Calculated properties

The (10-10) surface of Ca3Au2AgIn3 (P-62m) (6.8 Å film) was studied in HSE06 hybrid DFT (remark: doubtful: it includes the strain energy of another functional's geometry), where its surface energy equals 0.88 J/m2.
Within PET-OMat-S (machine-learned potential), CoSiZr (001) (Pnma) (slab thickness = 7.0 Å) is found to have a surface energy of 2.25 J/m2.
The (11-20) surface of MgSc2Pd4Sn (R-3m) (11.4 Å film) was studied in WC (remark: doubtful: it includes the strain energy of another functional's geometry), where its surface energy equals 1.41 J/m2.
AsCoNb (010) (Pnma) (slab thickness = 7.4 Å) was studied in DFT (PBEsol), where its surface energy equals 2.33 J/m2.
Within optB88-vdW, the (001) surface of PdNi2B (Cmcm) (13.3 Å film) (remark: doubtful: it includes the strain energy of another functional's geometry) is found to have a surface energy of 2.28 J/m2.
Within HISS, the (010) surface of ScIn3S6 (P21/m) (5.7 Å film) (remark: doubtful: it includes the strain energy of another functional's geometry) is found to have a surface energy of 0.42 J/m2.
Within DFT (PBEsol), CHfSiZr (110) (P4/mmm) (slab thickness = 12.5 Å) is found to have a surface energy of 1.07 J/m2.
Within DFT (PBEsol), Al2As2GaP (001) (Immm) (slab thickness = 17.0 Å) is found to have a surface energy of 0.81 J/m2.
Within DFT (PBEsol), AuGaZr4 (101) (P4/mcc) (slab thickness = 8.4 Å) is found to have a surface energy of 1.74 J/m2.
SiV5 (100) (Cmmm) (slab thickness = 6.1 Å) was studied in r2SCAN meta-GGA, where its surface energy equals 2.71 J/m2.
The (11-20) surface of Ru2CoNi3 (P3m1) (5.2 Å film) was studied in DFT (PBEsol), where its surface energy equals 2.95 J/m2.
Within DFT-LDA, AlCoLiTa (110) (F-43m) (slab thickness = 8.3 Å) (remark: doubtful: it includes the strain energy of another functional's geometry) is found to have a surface energy of 2.44 J/m2.
Within MACE-MPA-0 (machine-learned potential), CrMo4W4 (010) (Fmmm) (slab thickness = 18.7 Å) is found to have a surface energy of 3.41 J/m2.
Within r2SCAN meta-GGA, the (10-10) surface of Pb2CdTe3 (P-3m1) (11.6 Å film) is found to have a surface energy of 0.33 J/m2.
Within PBEsol+D3, Cu2GeMgSe4 (100) (I-42m) (slab thickness = 8.6 Å) (remark: doubtful: it includes the strain energy of another functional's geometry) is found to have a surface energy of 1.14 J/m2.
Within MACE-MPA-0 (machine-learned potential), Al2O6PbZr (10-10) (P-3m1) (slab thickness = 6.0 Å) is found to have a surface energy of 0.13 J/m2.
Within PET-MAD-S 1.6 (machine-learned potential), Cd2HgS2Se (010) (Imm2) (slab thickness = 8.4 Å) is found to have a surface energy of 0.34 J/m2.
Within HSEsol, Ca3Ga3Ni2 (010) (C2/m) (slab thickness = 10.2 Å) (remark: doubtful: it includes the strain energy of another functional's geometry) is found to have a surface energy of 1.27 J/m2.
Within SevenNet-l3i5 (machine-learned potential), Cd2Mg2S5Zn (010) (Cm) (slab thickness = 6.0 Å) is found to have a surface energy of 0.49 J/m2.
BiCdSb (11-20) (P3m1) (slab thickness = 6.4 Å) was studied in HSE06 hybrid DFT (remark: doubtful: it includes the strain energy of another functional's geometry), where its surface energy equals 0.29 J/m2.
The (010) surface of Sc2Ru3Al (Cmmm) (6.6 Å film) was studied in vdW-DF3-opt2, where its surface energy equals 2.18 J/m2.
Within vdW-DF2, Bi2O6Zn (11-20) (P-31m) (slab thickness = 10.9 Å) (remark: doubtful: it includes the strain energy of another functional's geometry) is found to have a surface energy of 0.78 J/m2.
Co5Fe (010) (Cmmm) (slab thickness = 5.3 Å) was studied in HSE06 hybrid DFT (remark: doubtful: it includes the strain energy of another functional's geometry), where its surface energy equals 1.81 J/m2.
CrCu8 (001) (I4/mmm) (slab thickness = 3.6 Å) was studied in DFT (PBEsol), where its surface energy equals 1.83 J/m2.
Al2CoCuNi (11-20) (P3m1) (slab thickness = 3.9 Å) was studied in r2SCAN meta-GGA, where its surface energy equals 1.73 J/m2.
Within r2SCAN meta-GGA, FeGeMn (010) (Pmmn) (slab thickness = 3.8 Å) is found to have a surface energy of 1.63 J/m2.
Within DFT (PBEsol), N2SbU2 (100) (I4/mmm) (slab thickness = 7.6 Å) is found to have a surface energy of 1.42 J/m2.
Within PET-MAD-S 1.6 (machine-learned potential), Ge3NbTi4 (101) (I4/mcm) (slab thickness = 11.3 Å) is found to have a surface energy of 1.92 J/m2.
Within HSE06 hybrid DFT, AsCs2F6Rb (110) (Fm-3m) (slab thickness = 13.3 Å) is found to have a surface energy of 0.09 J/m2.
Within PET-OMAD-S (machine-learned potential), Br2CuLi4N (100) (Immm) (slab thickness = 9.1 Å) is found to have a surface energy of 0.83 J/m2.
Ag8Cu (100) (P-1) (slab thickness = 9.4 Å) was studied in r2SCAN meta-GGA, where its surface energy equals 1.11 J/m2.
Within PET-OMAD-S (machine-learned potential), GeIr2LaSi (100) (I4mm) (slab thickness = 4.1 Å) is found to have a surface energy of 1.69 J/m2.